Computed values

LiFeP (100) surface (P4/nmm), 3.7 Å thick film by GGA-PBE (remark: doubtful) → density of electronic states g(E) within roughly 0.2 eV on either side of the Fermi level 0.994 states/eV per atom
TiWGe2Si2 (F222) by r²SCAN → density of electronic states g(E) within roughly 0.2 eV on either side of the Fermi level 0.346 states/eV per atom
PdNiSi2 (010) surface (P21/m), 10.1 Å thick film by r²SCAN → density of electronic states g(E) within roughly 0.2 eV on either side of the Fermi level 0.338 states/eV per atom
ZrWC2 (11-20) surface (P-6m2), 6.1 Å thick film by GGA-PBEsol (remark: doubtful) → density of electronic states g(E) within roughly 0.2 eV on either side of the Fermi level 0.377 states/eV per atom
WMo2 (001) surface (Fmmm), 6.7 Å thick film by GGA-PBE → density of electronic states g(E) within roughly 0.2 eV on either side of the Fermi level 0.940 states/eV per atom
AgCu2Al3 (C2), (100) surface, 9.1 Å film by GGA-PBEsol (remark: doubtful) → density of electronic states g(E) within roughly 0.2 eV on either side of the Fermi level 0.353 states/eV per atom
TaWSe4 (Pmmn), 2D form, 2 monolayers by PBE+D3(BJ) → density of electronic states g(E) within roughly 0.2 eV on either side of the Fermi level 0.537 states/eV per atom
ZrTi2N3 (I4/mmm) by GGA-PBE → density of electronic states g(E) within roughly 0.2 eV on either side of the Fermi level 0.380 states/eV per atom
WGeSi (I4mm) by GGA-PBE → density of electronic states g(E) within roughly 0.2 eV on either side of the Fermi level 0.177 states/eV per atom, average Fermi velocity 4.777 10⁵ m/s, G_Hill 155.6 GPa, E_Hill 369.1 GPa, C11 359.2 GPa, C12 125.1 GPa
orthorhombic NiSi (001) surface (Pnma), 11.3 Å thick film by RPBE → density of electronic states g(E) within roughly 0.2 eV on either side of the Fermi level 0.404 states/eV per atom
VTaO4 (Cmmm) by GGA-PBEsol → density of electronic states g(E) within roughly 0.2 eV on either side of the Fermi level 0.551 states/eV per atom, spin polarisation near the Fermi level 88.42 %, maximum atom-resolved spin moment 1.672 μ_B
SnPb2SiCGe3 (010) surface (Amm2), 16.6 Å thick film by GGA-PBEsol → density of electronic states g(E) within roughly 0.2 eV on either side of the Fermi level 0.301 states/eV per atom
Cr, (111)-oriented film, t ≈ 11 Å, outermost Cr atoms replaced with Mn by rVV10 → density of electronic states g(E) within roughly 0.2 eV on either side of the Fermi level 0.850 states/eV per atom
Ti2CoAl3 (110) surface (P4mm), 4.1 Å thick film by GGA-PBEsol → density of electronic states g(E) within roughly 0.2 eV on either side of the Fermi level 1.181 states/eV per atom
LaIn3 (111) surface (Pm-3m), 10.8 Å thick film by GGA-PBE → density of electronic states g(E) within roughly 0.2 eV on either side of the Fermi level 0.554 states/eV per atom
PtSn4 (001) surface (Ccce), 13.1 Å thick film by WC → density of electronic states g(E) within roughly 0.2 eV on either side of the Fermi level 0.488 states/eV per atom
TiMo2 (P21/m) by LDA → density of electronic states g(E) within roughly 0.2 eV on either side of the Fermi level 0.892 states/eV per atom
TaVRu2 (110) surface (P4/mmm), 4.1 Å thick film by r²SCAN → density of electronic states g(E) within roughly 0.2 eV on either side of the Fermi level 1.192 states/eV per atom
ScCd3, (0001)-oriented film, t ≈ 7 Å, outermost Cd atoms replaced with Mg by GGA-PBEsol (remark: doubtful) → density of electronic states g(E) within roughly 0.2 eV on either side of the Fermi level 0.816 states/eV per atom
4H-Ag (0001) surface, 7.3 Å thick film by GGA-PBEsol → density of electronic states g(E) within roughly 0.2 eV on either side of the Fermi level 0.291 states/eV per atom
ordered Ta0.5Nb0.5C (P-6m2) by RPBE → density of electronic states g(E) within roughly 0.2 eV on either side of the Fermi level 0.810 states/eV per atom, average Fermi velocity 3.399 10⁵ m/s
rock salt AlAs (110) surface (Fm-3m), 13.0 Å thick film by GGA-PBEsol (remark: doubtful) → density of electronic states g(E) within roughly 0.2 eV on either side of the Fermi level 0.297 states/eV per atom
η-AuSn4 (Ccce) by r²SCAN → density of electronic states g(E) within roughly 0.2 eV on either side of the Fermi level 0.383 states/eV per atom
CaC2 (Cmcm), (001) surface, 4.8 Å film by GGA-PBE → density of electronic states g(E) within roughly 0.2 eV on either side of the Fermi level 0.825 states/eV per atom